Compound, System, Method, Remark, Result
non-crystalline In-Ga oxide of metal composition In:Ga = 3:1, "Ga atom (bonded to 4 O; 3.76 Å from the defect) (the lower in coupling of 2 such) at interstitial H (charge -1; as H on metal; nearest metals In at 1.9 Å, In at 2.0 Å, In at 3.2 Å, In at 3.4 Å and In at 3.5 Å)", LAK on r²SCAN geometries, such values missed their lab check; a learned potential made the glass; usually not the lowest form at this charge, ⁷¹Ga quadrupole coupling C_Q (eQV_zz/h) 13.9 MHz
"amorphous multicomponent oxide with In, Ga and Zn cations in a mole ratio of 1:3:2", "Ga atom (bonded to 4 O at 1.79 to 1.93 Å), defect-free, quenched sample 3", r²SCAN, such values missed their lab check; a learned potential made the glass, ⁷¹Ga quadrupole coupling C_Q (eQV_zz/h) -21.9 MHz; ηQ 0.25
"InGaZnO₄ (amorphous, quench rate = 3 K/ps)", "Ga atom (bonded to 4 O; 2.68 Å from the defect) at an O vacancy holding two H (charge +2; as one H on metal and a hydroxyl; the missing O was bonded to 3 In and 1 Zn; nearest metals In at 2.1 Å, In at 2.1 Å, In at 2.6 Å, Zn at 2.7 Å and Ga at 3.2 Å)", HSE06 on r²SCAN geometries, such values missed their lab check; a learned potential made the glass, ⁷¹Ga quadrupole coupling C_Q (eQV_zz/h) 20.0 MHz
"amorphous multicomponent oxide with In, Ga and Zn cations in a mole ratio of 2:2:1", "Ga atom (bonded to 4 O; 2.89 Å from the defect) at interstitial H (charge +1; as a hydroxyl; nearest metals Zn at 2.4 Å, In at 2.6 Å, In at 2.7 Å, Zn at 2.8 Å and Ga at 2.9 Å)", HSE06 on r²SCAN geometries, such values missed their lab check; a learned potential made the glass, ⁷¹Ga quadrupole coupling C_Q (eQV_zz/h) 21.5 MHz
"amorphous multicomponent oxide with In, Ga and Zn cations in a mole ratio of 1:2:1", "Ga atom (bonded to 4 O; 2.42 Å from the defect) at interstitial H (charge +1; as a hydroxyl; nearest metals Ga at 2.4 Å, Ga at 2.4 Å, Ga at 2.7 Å, Ga at 2.8 Å and Ga at 3.2 Å)", r²SCAN, such values missed their lab check; a learned potential made the glass; includes a lasting rearrangement of the glass, ⁷¹Ga quadrupole coupling C_Q (eQV_zz/h) 19.9 MHz; ηQ 0.40
amorphous Ga-Zn oxide (Ga:Zn = 5:1), "Ga atom (bonded to 4 O; 3.29 Å from the defect) at an O vacancy holding two H (charge 0; as two H on metals; the missing O was bonded to 3 Ga; nearest metals Ga at 1.6 Å, Ga at 2.0 Å, Ga at 2.1 Å, Ga at 3.5 Å and Ga at 3.5 Å)", r²SCAN, such values missed their lab check; a learned potential made the glass, ⁷¹Ga quadrupole coupling C_Q (eQV_zz/h) 23.2 MHz; ηQ 0.58
"amorphous multicomponent oxide with In, Ga and Zn cations in a mole ratio of 3:2:1", "Ga atom (bonded to 4 O; 3.95 Å from the defect) at an O vacancy (charge 0; the missing O was bonded to 3 In and 1 Ga; nearest metals In at 1.4 Å, Ga at 2.1 Å, In at 2.3 Å, In at 2.6 Å and Zn at 3.3 Å)", r²SCAN, such values missed their lab check; a learned potential made the glass; it may ionize in a larger cell, ⁷¹Ga quadrupole coupling C_Q (eQV_zz/h) 24.9 MHz; ηQ 0.41
"amorphous multicomponent oxide with In, Ga and Zn cations in a mole ratio of 1:4:1", "Ga atom (bonded to 6 O; 3.69 Å from the defect) at an O vacancy (charge 0; the missing O was bonded to 3 Ga; nearest metals Ga at 1.5 Å, Ga at 1.7 Å, Ga at 2.3 Å, Ga at 3.1 Å and Zn at 3.1 Å)", LAK on r²SCAN geometries, such values missed their lab check; a learned potential made the glass, ⁷¹Ga quadrupole coupling C_Q (eQV_zz/h) -5.4 MHz